r2SCAN+rVV10//rev-vdW-DF2 run on the reaction CH3F* → CH3* + F* on Al/Ru-terminated RuAl(110) (remark: not checked against measurements; the slab's lower magnetic state isn't used) finished: reaction energy E_rxn, non-interacting separate adsorbates = -1.55 eV
r2SCAN run on α-aluminum oxide, complex of a carbon-for-oxygen substitution and a carbon-for-oxygen substitution (C_O–C_O), charge-state-specific ground-state geometry (remark: the supercell may bias an open shell's anisotropy; not checked against measurements) finished: lowest principal value of the force dipole tensor at defect charge q = +1, Fermi level at the top of the valence band (positive when it dilates the crystal) = 5.7 eV, intermediate principal value of the elastic dipole tensor (positive = expansive) for charge state +1, Fermi level at the VBM = 13.7 eV, elastic dipole tensor, max. principal value (q = +1, E_F at VBM, > 0 for expansion) = 28.7 eV
r2SCAN run on wurtzite GaN [P63mc], Sc on Ga's site next to interstitial N, charge +1, Cs symmetry, local vibrational mode: the 2nd highest of 2, in a phonon gap finished: fraction of the mode's kinetic energy localized on the defect's N atom = 0.34, fractional contribution to the kinetic energy of the mode from one nitrogen atom located 1.26 Å from the defect nitrogen = 0.34, mode KE fraction on one Sc (2.10 Å from defect N) = 0.09, mode KE fraction on one Ga (1.91 Å from defect N) = 0.07, angle between the c axis and the displacement of the defect N atom = 50 deg
RPBE ΔSCF on r2SCAN+rVV10 geometries run on adsorbate-free Co(0001), C atom (bonded to 2 O and C) of intact adsorbed tBuCOOH, at a coverage of 1.19/nm² (remark: its lab check passed, but had no case like this) finished: BE(C 1s) relative to the Fermi edge with single-line experimental calibration = 287.16 eV
rev-vdW-DF2 run on chd adsorbed on Rh(111) precovered with 1.9 (MeCp) per nm², 1.57 nm² cell, chd: 1,3-cyclohexadiene (remark: this method missed its lab check on clean surfaces) finished: adsorbate binding energy (negative = attractive) = -2.15 eV
r2SCAN run on amorphous In-Ga-O with In:Ga = 1:5, Ga atom (bonded to 5 O; 2.48 Å from the defect) at an O vacancy holding one H (charge -1; as H on metal; the missing O was bonded to 4 Ga; nearest metals Ga at 1.4 Å, Ga at 1.8 Å, Ga at 2.3 Å, Ga at 2.5 Å and Ga at 3.3 Å) (remark: such values missed their lab check; a learned potential made the glass; it may ionize in a larger cell; metals trap two of the electrons, and in HSE06 such forms are almost never as stable as charge +1) finished: ⁷¹Ga quadrupolar coupling constant C_Q = -15.3 MHz, η_Q = 0.41
HSE06 ΔSCF on r2SCAN+rVV10 geometries run on amorphous SiO2 with 2.1 OSiMe3 and 2.1 OH per nm², surface Si atom (bonded to O and 2 C, and to C of the adsorbate; 1.1 Å below the adsorbate-free surface's top heavy atom) beside reacted 3-hexyne (turned into C7H13 (with CH3 from the slab, on Si)), coverage 0.69 per nm² (remark: its lab check passed, but had no case like this; one small patch, and a learned potential made the glass; the surface is metastable, as it has a lower form; other products may be lower) finished: Si 2p3/2 binding energy (referenced to the vacuum level of the adsorbate-free surface, calibrated to one measured line) = 105.59 eV, ΔE_B(Si 2p3/2) relative to the substrate line = -2.83 eV
RPBE//rev-vdW-DF2 run on CH3 adsorbed on Al/Ni-terminated NiAl(110) precovered with 2.4 acac per nm², 1.64 nm² cell, acac: acetylacetonate (remark: the same calculation in rev-vdW-DF2 missed its lab check on clean surfaces) finished: adsorbate binding energy (negative = attractive) = -0.96 eV
PBEsol on r2SCAN geometries run on V2N [P-31m], Sb on V's site, rich limits set by the pure elements or spontaneous vacancies, ignoring other compounds (remark: not checked against measurements) finished: heat of solution of bulk antimony at the V-rich limit = 4.89 eV, heat of solution of bulk antimony at the N-rich limit = 3.21 eV
HSE06 run on β-Si3N4 [P63/m], Al on Si's site next to Hf on Si's site, charge 0, spin 1/2, about Cs symmetry, nucleus: Al with 4 N at 1.79 to 1.86 Å, part of the defect, 1.86 Å from the atom with the most spin finished: ²⁷Al quadrupolar coupling constant = -9.08 MHz, quadrupolar asymmetry parameter η_Q = 0.77, net unpaired spin inside the atomic Voronoi polyhedron = -0.002 electrons, N_s↑ − N_s↓ in the atom's PAW sphere = -0.002 electrons, net p-electron spin within the atom's projector augmented-wave sphere = -0.005 electrons, atomic d spin population ρ_d (PAW sphere) = 0.002 electrons
r2SCAN run on NbAl3 [I4/mmm], V on Al's site, the lowest of the inequivalent sites finished: Bader charge on V = 0.46 e, magnetic moment on the V atom = 1.20 μ_B, relaxation volume = 0.7 Å³, closest V-Nb contact = 2.74 angstrom, closest V-Al contact = 2.85 angstrom
TASK run on S-substituted N dangling bond (three Ga back-bonds) near the SiO2/polar Al0.25Ga0.75N interface, at a depth of 1.1 Å in Al0.25Ga0.75N, measured from interface 2 between its N face (000-1) and SiO2 (remark: one site in one model; a metastable level in HSE06; the carrier is trapped on other atoms nearby; the same calculation in HSE06 missed its lab check) finished: (+1/0) charge transition level above the VBM of Al0.25Ga0.75N = 0.03 eV